α-cristobalite SiO2(101) with 4.9 single silanols per nm², band of the Si-O stretch of OH bonded to Si (mixed with the motion of the slab's own bonds; one mode per cell) at the reacting site after the step Mo(CO)6 → Mo(CO)5* + CO, 1.6 nm² cell by PBEsol (remark: the product may have lower forms) → average length of the stretching bonds 1.627 Å
otherwise H-covered Si(110), band of the symmetric Si-H stretch of SiH3 bonded to Si (one mode per cell) at the reacting site before the step Si2H5* → SiH* + SiH4(g) (at two bonded surface atoms (Si-Si2H5 and Si-H)), 1.3 nm² cell by rev-vdW-DF2 → average length of the stretching bonds 1.496 Å